bare Mo(110) vs. amorphous Si$_{3}$N$_{4}$, NH$_{2}$ and NH densities 4.3 and 4.3 nm⁻², initial uptake of bis(tert-butylimido)bis(dimethylamido)molybdenum after the inhibitor butanal (100 Pa; a layer with a one-molecule gap in each cell wherever it stays), under 10 Pa of precursor by transition-state theory on r2SCAN+rVV10 (no better than guessing on published processes) (remark: this method missed its lab check on sticking probabilities; first steps on ideal surfaces, not a film's selectivity; one patch of a glass that a learned potential made; the slab has a lower form; this approach missed its lab check on selectivity; uptake on Mo(110) may be too low) => log10(R_Mo(110)/R_Si$_{3}$N$_{4}$) for uptake at 150 °C -60.9, log10(R_Mo(110)/R_Si$_{3}$N$_{4}$) for uptake at 250 °C -49.7, log10(R_Mo(110)/R_Si$_{3}$N$_{4}$) for uptake at 350 °C -42.0